We ran optB88-vdW//rev-vdW-DF2 on the reaction 6 AlH3(N(CH3)3)(g) + RuO4(g) → RuAl6(s) + 6 N(CH3)3(g) + 5 H2(g) + 4 H2O(g) (remark: this method missed its lab check, putting depositions too far uphill) and found that its electronic energy of reaction is -7.07 eV, its free energy of reaction, ΔGr, at 200 °C and a partial pressure of 1 bar for each gas is -11.51 eV, its free energy of reaction, ΔGr, at 300 °C and a partial pressure of 1 bar for each gas is -12.51 eV and its free energy of reaction, ΔGr, at 400 °C and a partial pressure of 1 bar for each gas is -13.51 eV.
When the Si-terminated ZrSi2(021) surface with one Si atom at 5.6 Å depth replaced by Sn (axes c < a < b) is calculated with RPBE on rescaled rev-vdW-DF2 geometries (remark: the same calculation in rev-vdW-DF2 missed its lab check on pure metals), the E_f(Sn_Si) with μ_Sn from solid α-Sn and μ_Si from solid Si is 1.42 eV.
When N on S's site next to interstitial H in 2H-WS2 (space group P63/mmc) (2H polytype, at the measured lattice, charge 0, C3v symmetry, local vibrational mode: the 4th highest of 4, 2-fold degenerate) is calculated with DFT (r2SCAN), the harmonic frequency ω is 549 cm^-1, the harmonic frequency with the defect's H replaced by D is 506 cm^-1 and the harmonic wavenumber after ¹⁴N → ¹⁵N isotopic substitution at the defect N atom is 533 cm^-1.
When MoO2Br2(a) → MoOBr2(a) + O(a) on the Mo(321) surface with a preadsorbed oxygen density of 10.8 atoms/nm² (1.11 nm² cell) is calculated with harmonic transition-state theory on rev-vdW-DF2 (remark: this method missed its lab check on clean surfaces' barriers; the layer rearranges into a higher form than its reference, and a lower one may exist; the barrier may be too high, as the path starts above the reactants' lowest state; the saddle has no imaginary mode on a rigid slab; the surface itself rearranges; may be too fast, as any rise to the separated fragments isn't counted), the log10 of the forward rate constant in s⁻¹ at 200 °C is 0.5, the log10 of the forward rate constant in s⁻¹ at 300 °C is 2.6 and the log10 of the forward rate constant in s⁻¹ at 400 °C is 4.0.
When a F interstitial defect in TaB2 (space group No. 191) (most stable site, F next to 1 B, F taken from HF with release of H2) is calculated with PBEsol on rescaled r²SCAN geometries (remark: not checked against measurements; the real crystal is probably full of vacancies, unlike this ideal one), the dissolution energy neglecting zero-point vibrations is 6.32 eV and the solution energy including r2SCAN zero-point energy is 6.29 eV.
When a Ga atom (bonded to 4 O; 3.96 Å from the defect) at an O vacancy holding one H (charge +1; as H on metal; the missing O was bonded to 4 Zn; nearest metals Zn at 2.0 Å, Zn at 2.0 Å, Zn at 2.9 Å, Zn at 2.9 Å and Zn at 3.3 Å) in In-Ga-Zn oxide (amorphous, 1:3:6 metal atomic ratio) is calculated with DFT (r2SCAN) (remark: such values missed their lab check; a learned potential made the glass; the sign means little, as η is near 1), the ⁷¹Ga quadrupolar coupling constant C_Q is 9.9 MHz and the electric field gradient asymmetry parameter is 0.90.
When inward diffusion of B at hexagonal MoSi2(10-11) terminated by Si (1.4 B atoms/nm², from its most stable site on the surface to that up to 2.15 Å deep) is calculated with RPBE + harmonic transition-state theory on rescaled rev-vdW-DF2 geometries and vibrations (remark: not checked against measurements), the lg(k/s⁻¹) at 200 °C is 0.3, the lg(k/s⁻¹) at 300 °C is 2.5 and the lg(k/s⁻¹) at 400 °C is 4.1.
We ran DFT (r2SCAN) on interstitial oxygen near the interface between amorphous La2O3 and the underlying amorphous SiO2 (3.3 Å into the amorphous La2O3 from interface 1, bonded to 3 La + 1 O at charge 0, bonded to 4 La at charge -2, Fermi level at the VBM of amorphous La2O3, against O2 molecules) (remark: one site in one model; the defect moves or rebonds away from this site; not converged with the cell's size; not checked against measurements) and found that its ΔEf, charge state -2 is 1.33 eV.
When Ru(Me-amd) adsorbed on Al/Ru-terminated RuAl(110) (Me-amd: N,N'-dimethylacetamidinate) is calculated with rev-vdW-DF2 (remark: this method missed its lab check), the energy of formation from Ru(s), CH4(g), NH3(g) and H2(g) is 4.19 eV.
When c-ZnS:In (F-43m) with In_Zn on 6.25% of Zn sites, 1.6×10²¹ cm⁻³ (periodic array of neutral dopants, at the undoped r2SCAN lattice, no spin-orbit coupling) is calculated with HSE06 on r²SCAN geometries (remark: not checked against measurements), the doping-induced valence band edge shift (aligned at the host cores) is 0.012 eV, the spectral weight PKm(k) of the valence band edge state is 96 %, the proportion of the VBM wavefunction residing on In is 0.8 % and the spin splitting at the top of the valence band (E_minority − E_majority) is 0.041 eV.
We ran r²SCAN molecular dynamics on one impact of a neutral 50 eV Ar atom on single layer of MoS2 (incident at 55° from the normal, on a line that passes 1.18 Å from S at the top and 1.53 Å from S at the top, slab at 0 K, depths below the host's highest atom, negative above it) (remark: one trajectory, not a mean) and found that its projectile depth at 26.5 fs is -1.45 angstrom, its projectile depth at 27.5 fs is -1.40 angstrom, its projectile depth at 41.7 fs is -1.11 angstrom, its projectile depth at 58.2 fs is -1.53 angstrom, its projectile depth at 80 fs is -2.75 angstrom and its projectile depth at 96 fs is -3.79 angstrom.
When an O atom (in C13H17O4Zr; bonded to C and O; accepting an H bond from O; one of 2 alike) of the adsorbed product of the step O-Zr(MeCp)2(OMe)* + O3 → O-Zr(MeCp)(OMe)(MeCpO3)* (earlier: Zr(MeCp)2Me(OMe) binds at O-H and loses Me as CH4) on α-cristobalite SiO2 (101) with silanol number αOH = 4.9 nm⁻² (single silanols) (coverage 0.61 per nm²) is calculated with r²SCAN+rVV10 (remark: the product may have lower forms), the bond length d(O-C) is 1.45 angstrom, the O-O bond distance is 1.47 angstrom, the r(H···A) as hydrogen-bond acceptor from O–H is 1.78 angstrom and the perpendicular height above the outermost heavy atom of the adsorbate-free substrate is 1.8 angstrom.
When Bi migration by the vacancy mechanism in TaC (space group Fm-3m) (on Ta's site, paired with a vacancy of Ta) is calculated with DFT (r2SCAN), the net atomic charge of Bi from Bader analysis, lowest-energy state is 1.47 e, the Bi magnetic moment in the lowest-energy configuration is 0 Bohr magnetons, the ground-state relaxation volume is 7.9 Å³ and the shortest Bi-C distance in the lowest-energy state is 2.25 angstrom.
We ran PBEsol on r²SCAN geometries on an extra Al atom in amorphous GeSe2 (charge +1, mean over cells) (remark: not checked against measurements; a learned potential made the glass; the guest binds to a flaw of the glass in some cells; a lower path may be missing) and found that its barrier to diffuse 10 Å from its lowest-energy site is 2.17 eV.
We ran DFT (r2SCAN) on substitutional Al on an Si site at the coincidence interface between tetragonal MoSi2(110) and Ti(0001) (one solute atom per 0.71 nm², matched at 4:9 surface cells, rotated by 0.1°, Ti strained by 2.8% and 2.5%) (remark: this method missed its lab check; an idealized interface, with no sites tried inside the Ti; a lower structure may exist; the conductor would break within itself first) and found that its effect of solute on work of separation, per solute atom, Rice-Wang (positive = cohesion-enhancing, negative = embrittling), MoSi2-side fracture surface carrying the solute is -0.51 eV and its change in work of separation per unit area, solute on the MoSi2 fracture surface is -0.12 J/m².
We ran DFT (r2SCAN) on a Zn atom occupying a Si lattice site in β-Si3N4 (space group No. 176) (neutral, 2 unpaired electrons) and found that its Zn displacement from the ideal lattice site is 0.06 angstrom.
When the AlH3Br* → AlH3* + Br* step on Al-terminated D0₂₃-ZrAl3(110) is calculated with rev-vdW-DF2 (remark: this method puts whole depositions too far uphill), the reaction energy E_rxn, non-interacting separate adsorbates is -0.35 eV.
We ran DFT (r2SCAN) on migration of the Ir interstitial in NbN (space group No. 187) and found that its net atomic charge of Ir from Bader analysis, lowest-energy state is -0.58 e, its Ir magnetic moment in the lowest-energy configuration is 0 Bohr magnetons, its ground-state relaxation volume is 25.6 Å³, its shortest Ir-N distance in the lowest-energy state is 1.92 angstrom and its shortest Ir-Nb distance in the lowest-energy state is 2.33 angstrom.
We ran DFT (r2SCAN) on Si on Zr's site next to interstitial O in monoclinic ZrO2 (space group P21/c) (charge -2, at a 3-fold site of O, C1 symmetry, atom: the defect's O, with 3 Zr and 2 O as neighbours) and found that its single-atom spring constant k_max along the stiffest direction with all other atoms clamped is 19.3 eV/Å², its second-largest eigenvalue of the single-atom Hessian (all other atoms frozen) is 14.5 eV/Å² and its on-site IFC (softest axis, other atoms fixed) is 6.56 eV/Å².
When an O atom (bonded to 3 Ga; to 2 Ga without the defect; 3.86 Å from the defect) at interstitial H (charge -1; as a hydroxyl; nearest metals Ga at 2.3 Å, Ga at 2.7 Å, Ga at 2.7 Å, Ga at 2.7 Å and In at 2.8 Å) in amorphous In-Ga oxide (In:Ga = 1:5) is calculated with HSE06 on r²SCAN geometries (remark: such values missed their lab check; a learned potential made the glass; metals trap two of the electrons, and in HSE06 such forms are almost never as stable as charge +1; includes a lasting rearrangement of the glass), the NQCC C_Q for ¹⁷O is 4.93 MHz.
When an extra Ge atom in H-free amorphous silicon oxycarbide with 9% C (Fermi level at mid-gap) is calculated with r²SCAN+rVV10 on r²SCAN geometries (remark: not checked against measurements; the glass is a bond-switching model; no lower charge was tried), the preferred charge state is 0.00 e.
We ran r²SCAN with a full core hole on an O atom (neighbours Ga at 1.80 Å (which has 4 O), Ga at 1.84 Å (4 O), Zn at 2.03 Å (4 O)) in underdense amorphous InGaZnO4 of density 4.75 g/cm³ (defect-free, quenched sample 6, 1 eV broadening, energy scale calibrated to ZnO's measured peak) (remark: such values missed their lab check; a learned potential made the glass) and found that its O K-edge XANES onset energy at σ = 0.25 Mb is 532.19 eV, its O K-edge XAS centroid (528–548 eV) is 538.66 eV and its energy of the sole O K-edge XANES peak is 536.5 eV.
We ran DFT (PBEsol) on polar Pca2₁ Hf0.5Zr0.5O2 with cation-site fractions of 3.12% Al and 3.12% P (stress-free, one quasi-random Hf15Zr15AlPO64 cell, single domain, axis 1 the long one and 3 along the polarization as counted from fluorite) (remark: not checked against measurements) and found that its stiffness matrix element C44 is 72 GPa, its stiffness matrix element C55 is 61 GPa and its stiffness matrix element C66 is 95 GPa.
When gaseous Mo(CH3CH(CH3)O)I3 is calculated with r²SCAN-D4//ωB97X-D3(BJ) (remark: the singlet is spin-contaminated, so the true gap may be twice this), the relative energy of the singlet (triplet taken as zero) is 37.1 kJ mol⁻¹.
When the recoil ejection of GeF from the surface of fluorinated rutile GeO2(110), with 5.6 terminal F and 5.6 bridging F per nm² (kick along the outward normal to the group GeF as a whole with ligands that it shared with its neighbours, which has 4 Ge-O, 1 Ge-F and 1 F-Ge bonds to the surface and whose Ge lies 1.96 Å below the highest atom, 1.07 nm² cell at 0 K, one trajectory after a recoil of 18.0 eV, the departing fragment being the kicked atoms with any ligands that hung on them, less any that have broken away) is calculated with r²SCAN molecular dynamics, the kinetic energy of the departing fragment along the surface normal at t = 8.77 fs is 15.29 eV, the kinetic energy of the departing fragment along the surface normal at t = 18.69 fs is 11.18 eV, the kinetic energy of the departing fragment along the surface normal at t = 30.06 fs is 8.32 eV, the kinetic energy of the departing fragment along the surface normal at t = 42.26 fs is 6.00 eV, the kinetic energy of the departing fragment along the surface normal at t = 57.77 fs is 3.95 eV and the kinetic energy of the departing fragment along the surface normal at t = 79.45 fs is 2.14 eV.
When the reaction GaCl3(g) + NH2* → NH(GaCl2)* + HCl(g) (exchange with a surface group; the two bonds swap partners) at a surface Al atom on otherwise clean AlN(10-10) (a neighbouring N bears H, 1.23 nm² cell) is calculated with HSE06-D3(BJ)//r²SCAN+rVV10 (remark: not checked against measurements; the reference surface relaxed to a lower form; the surface rearranged as it relaxed), the adsorption energy of the reactant before it reacts (negative values mean binding) is -4.09 eV and the E_rxn (separated products vs. separated reactants) is -1.43 eV.
When W on Hf's site in HfO2 (space group Pca21) (charge -3, spin 1/2, about C1 symmetry, nucleus: Hf with 7 O at 2.05 to 2.25 Å, 3.62 Å from the atom with the most spin) is calculated with PBEsol on HSE06 geometries (remark: hardly checked against measurements for such a metal; the electron may be partly the host's own; the isotropic part lacks core polarization), the ¹⁷⁷Hf isotropic hyperfine parameter a_iso is 13.3 MHz and the ¹⁷⁷Hf anisotropic hyperfine parameter b (A∥ = a + 2b) is 0.46 MHz.
We ran rev-vdW-DF2//r²SCAN+rVV10 on the ligand transfer F* + Hhfac → hfac* + HF, which hands hfac to a top Li atom (originally bonded to 5 F) on LiF(100) (1.18 nm² cell) (remark: r2SCAN+rVV10 missed its lab check on barriers; a lower path may exist; no saddle was found; the barrier may be largely the molecule's release from another site; the product has a lower form) and found that its activation energy from the adsorbed state is 1.69 eV.
When the band of the skeletal bend at CH bonded to two C, Ir and Pt (mixed with the skeletal bend at CH bonded to two C and Pt; the lower in wavenumber of 2 such; one mode per cell) at the reacting site after the step Pt(MeCp)Me3 → C9H15Pt* + H* (Pt(MeCp)Me3 dissociates at a C-H bond of the ring's methyl) on clean (111) surface of iridium (1.0 nm² cell) is calculated with r²SCAN+rVV10 (remark: not checked against measurements; the product may have lower forms), the integrated IR absorption intensity per cell, polarised along the surface normal is 0.1 km/mol.
When the reaction ScBr3(g) + SiHCl3(g) → Sc(SiCl3)Br2(g) + HBr(g) is calculated with collision-limit rate theory on ωB97M-V//ωB97X-D3(BJ) (remark: not checked against measurements; no saddle was found, and the real rate may be far lower; an atom bridges the metal and another atom in the product), the common logarithm of an upper bound on the second-order rate coefficient in cm³ molecule⁻¹ s⁻¹ at 100 °C in the infinite-pressure limit is -30.4, the common logarithm of an upper bound on the second-order rate coefficient in cm³ molecule⁻¹ s⁻¹ at 200 °C in the infinite-pressure limit is -26.1, the common logarithm of an upper bound on the second-order rate coefficient in cm³ molecule⁻¹ s⁻¹ at 300 °C in the infinite-pressure limit is -23.2 and the common logarithm of an upper bound on the second-order rate coefficient in cm³ molecule⁻¹ s⁻¹ at 400 °C in the infinite-pressure limit is -21.3.
When interstitial indium near the interface between amorphous HfO2 and the underlying amorphous InGaZn4O7 (2.7 Å into the amorphous HfO2 from interface 1, bonded to 5 O at charge +3, bonded to 2 Hf + 3 O at charge +1) is calculated with TASK (remark: one site in one model; a metastable level in HSE06; not converged with the cell's size; the same calculation in HSE06 missed its lab check), the trap energy ET − EV for the +2/+1 transition, with respect to the a-InGaZn4O7 valence band is 1.98 eV.
We ran rev-vdW-DF2 on the reaction Si2Cl6* → 2 SiCl3* on Co/Si-terminated CoSi(100) precovered with 2.6 acac per nm² (1.56 nm² cell, acac: acetylacetonate) (remark: this method missed its lab check on clean surfaces' barriers; a lower path, on which other bonds change too, may exist; it binds differently on the clean surface; the clean surface's cell may differ in width) and found that its transition-state destabilisation relative to the clean surface, both energies referenced to the gas (positive = less stable) is 3.21 eV.